Computed values

At the optB88-vdW level, trigonal W3NbSSe7 (space group P3m1) (at 4.5 GPa) shows a calculated E_gap of 0.00 eV.
At the DFT (LDA) level, tetragonal AgZr4Hf (space group P4/mmm) shows a calculated E_gap of 0.00 eV.
At the TASK level, rhombohedral Fe3Ge2 (space group R-3m) (spins up-up-down) shows a calculated E_gap of 0.00 eV.
According to HSE06+D3(BJ), triclinic C4H6N4O3S2 (space group P-1) (-1% biaxial strain in the (100) plane) has a calculated E_gap of 4.42 eV.
According to hybrid DFT (HSE06), monoclinic Cu4KRbCl4I2 (space group Pm) has a calculated E_gap of 3.46 eV.
According to DFT (r2SCAN), monoclinic Ta2BiGaO8 (space group Cm) (on the lattice of InGaTa2O8) has a calculated E_gap of 3.04 eV.
At the optB88-vdW level, tetragonal ZnIr2Fe (space group P4/mmm) (+2% biaxial strain in the (001) plane) shows a calculated E_gap of 0.00 eV.
According to DFT (r2SCAN), CaInSn (space group P63/mmc) has a calculated E_gap of 0.00 eV.
At the HSE06+D3 level, triclinic C12H10Cl2ZnN2O4 (space group P-1) (+3% uniaxial strain along [100], other dimensions held) shows a calculated E_gap of 3.78 eV.
According to DFT (PBEsol), tetragonal Pd2CaBaSi2 (space group P4mm) has a calculated E_gap of 0.00 eV.
According to hybrid DFT (HSE06), trigonal MnCaF6 (space group P312) has a calculated E_gap of 5.40 eV.
According to DFT (r2SCAN), BaIn6Al2 (space group P4/mmm) has a calculated E_gap of 0.00 eV.
At the PBE0 level, ThCr2Si2-type Cu2BaS2 (-1.5% uniaxial strain along [110]) shows a calculated E_gap of 1.58 eV. As measured, unstrained Cu2BaS2 (phase not stated) has a band gap of 2.3 eV.
According to DFT (r2SCAN), C4H12CuN2O4 (space group P21/c) has a calculated E_gap of 1.64 eV.
According to DFT (PBEsol), Cd2HfTiO6 (space group R3) (-3% uniaxial strain along [0001]) has a calculated E_gap of 3.10 eV.
According to optB88-vdW, orthorhombic AuLaO3 (space group Ama2) (on the lattice of LaCuO3) has a calculated E_gap of 1.79 eV.